Simulation summary

* Sr4Mn3O10 (Cmce): r²SCAN+U shifted to the HSE06 gap direct absorption onset at α = 1 μm⁻¹ 3.79 eV, computed offset of the absorption onset above the band gap 0.00 eV, direct absorption onset at α = 10 μm⁻¹ 3.86 eV, coefficient of direct absorption for 589 nm light 0.00 per μm, ideal solar cell efficiency η (thickness L = 0.5 μm, direct absorption) 0.3 %
* LiLa(CN2)2 (P21/m): r²SCAN shifted to the HSE06 gap direct absorption onset at α = 1 μm⁻¹ 4.53 eV, computed offset of the absorption onset above the band gap 0.26 eV, direct absorption onset at α = 10 μm⁻¹ 4.79 eV, coefficient of direct absorption for 589 nm light 0.00 per μm, ideal solar cell efficiency η (thickness L = 0.5 μm, direct absorption) 0.0 %
* K<sub>2</sub>CsI<sub>3</sub> (Immm, No. 71): r²SCAN+rVV10 shifted to the HSE06 gap direct absorption onset at α = 1 μm⁻¹ 4.94 eV, computed offset of the absorption onset above the band gap 0.04 eV, direct absorption onset at α = 10 μm⁻¹ 5.65 eV, coefficient of direct absorption for 589 nm light 0.00 per μm, ideal solar cell efficiency η (thickness L = 0.5 μm, direct absorption) 0.0 %
* Bi<sub>2</sub>CsBr<sub>7</sub> (P-1, No. 2): r²SCAN+rVV10 shifted to the HSE06 gap direct absorption onset at α = 1 μm⁻¹ 3.77 eV, computed offset of the absorption onset above the band gap 0.09 eV, direct absorption onset at α = 10 μm⁻¹ 3.84 eV, coefficient of direct absorption for 589 nm light 0.00 per μm, ideal solar cell efficiency η (thickness L = 0.5 μm, direct absorption) 0.4 %
* C<sub>18</sub>H<sub>16</sub>MnN<sub>5</sub>O<sub>4</sub> (P-1, No. 2): r²SCAN+rVV10 shifted to the HSE06 gap direct absorption onset at α = 1 μm⁻¹ 3.63 eV, computed offset of the absorption onset above the band gap 0.58 eV, direct absorption onset at α = 10 μm⁻¹ 3.79 eV, coefficient of direct absorption for 589 nm light 0.00 per μm, ideal solar cell efficiency η (thickness L = 0.5 μm, direct absorption) 1.1 %
* ThCl4 (I41/a): r²SCAN+rVV10 shifted to the HSE06 gap direct absorption onset at α = 1 μm⁻¹ 5.52 eV, computed offset of the absorption onset above the band gap 0.12 eV, direct absorption onset at α = 10 μm⁻¹ 5.66 eV, coefficient of direct absorption for 589 nm light 0.00 per μm, ideal solar cell efficiency η (thickness L = 0.5 μm, direct absorption) 0.0 %
* SrCaCuO2Br2 (I4mm): r²SCAN+rVV10 shifted to the HSE06 gap direct absorption onset at α = 1 μm⁻¹ 3.43 eV, computed offset of the absorption onset above the band gap 0.57 eV, direct absorption onset at α = 10 μm⁻¹ 3.54 eV, coefficient of direct absorption for 589 nm light 0.00 per μm, ideal solar cell efficiency η (thickness L = 0.5 μm, direct absorption) 1.3 %
* CuAgTlBr<sub>3</sub> (P2<sub>1</sub>/m, No. 11): r²SCAN+rVV10 shifted to the HSE06 gap direct absorption onset at α = 1 μm⁻¹ 3.49 eV, computed offset of the absorption onset above the band gap 0.31 eV, direct absorption onset at α = 10 μm⁻¹ 4.11 eV, coefficient of direct absorption for 589 nm light 0.00 per μm, ideal solar cell efficiency η (thickness L = 0.5 μm, direct absorption) 1.5 %
* PdBaO<sub>3</sub> (P6<sub>3</sub>mc, No. 186): r²SCAN shifted to the HSE06 gap direct absorption onset at α = 1 μm⁻¹ 3.85 eV, computed offset of the absorption onset above the band gap 0.52 eV, direct absorption onset at α = 10 μm⁻¹ 4.09 eV, coefficient of direct absorption for 589 nm light 0.00 per μm, ideal solar cell efficiency η (thickness L = 0.5 μm, direct absorption) 0.3 %
* BiKCl<sub>6</sub> (P1, No. 1): r²SCAN+rVV10 shifted to the HSE06 gap direct absorption onset at α = 1 μm⁻¹ 3.10 eV, computed offset of the absorption onset above the band gap 0.04 eV, direct absorption onset at α = 10 μm⁻¹ 3.32 eV, coefficient of direct absorption for 589 nm light 0.00 per μm, ideal solar cell efficiency η (thickness L = 0.5 μm, direct absorption) 3.4 %
* TlRbCsF<sub>3</sub> (P2<sub>1</sub>/m, No. 11): r²SCAN shifted to the HSE06 gap direct absorption onset at α = 1 μm⁻¹ 4.82 eV, computed offset of the absorption onset above the band gap 0.48 eV, direct absorption onset at α = 10 μm⁻¹ 4.91 eV, coefficient of direct absorption for 589 nm light 0.00 per μm, ideal solar cell efficiency η (thickness L = 0.5 μm, direct absorption) 0.0 %
* C<sub>6</sub>H<sub>7</sub>N<sub>3</sub>O<sub>2</sub> (P2<sub>1</sub>/c, No. 14): r²SCAN+rVV10 shifted to the HSE06 gap direct absorption onset at α = 1 μm⁻¹ 2.83 eV, computed offset of the absorption onset above the band gap 0.06 eV, direct absorption onset at α = 10 μm⁻¹ 2.93 eV, coefficient of direct absorption for 589 nm light 0.00 per μm, ideal solar cell efficiency η (thickness L = 0.5 μm, direct absorption) 6.5 %
* NiBa<sub>2</sub>F<sub>6</sub> (P-3m1, No. 164): r²SCAN+U shifted to the HSE06 gap direct absorption onset at α = 1 μm⁻¹ 6.71 eV, computed offset of the absorption onset above the band gap 0.12 eV, direct absorption onset at α = 10 μm⁻¹ 8.12 eV, coefficient of direct absorption for 589 nm light 0.00 per μm, ideal solar cell efficiency η (thickness L = 0.5 μm, direct absorption) 0.0 %
* ErTbSe<sub>2</sub>Br<sub>2</sub> (Pmm2, No. 25): r²SCAN+rVV10 shifted to the HSE06 gap (remark: 4f levels left out) direct absorption onset at α = 1 μm⁻¹ 3.79 eV, computed offset of the absorption onset above the band gap 0.64 eV, direct absorption onset at α = 10 μm⁻¹ 3.90 eV, coefficient of direct absorption for 589 nm light 0.00 per μm, ideal solar cell efficiency η (thickness L = 0.5 μm, direct absorption) 0.6 %
* Na<sub>4</sub>NpO<sub>4</sub>(OH)<sub>3</sub>·2H<sub>2</sub>O (P-1, No. 2): r²SCAN shifted to the HSE06 gap direct absorption onset at α = 1 μm⁻¹ 4.38 eV, computed offset of the absorption onset above the band gap 0.79 eV, direct absorption onset at α = 10 μm⁻¹ 4.73 eV, coefficient of direct absorption for 589 nm light 0.00 per μm, ideal solar cell efficiency η (thickness L = 0.5 μm, direct absorption) 0.2 %
* MnCaOS (Cmc2<sub>1</sub>, No. 36): r²SCAN shifted to the HSE06 gap direct absorption onset at α = 1 μm⁻¹ 3.91 eV, computed offset of the absorption onset above the band gap 0.16 eV, direct absorption onset at α = 10 μm⁻¹ 4.11 eV, coefficient of direct absorption for 589 nm light 0.00 per μm, ideal solar cell efficiency η (thickness L = 0.5 μm, direct absorption) 0.1 %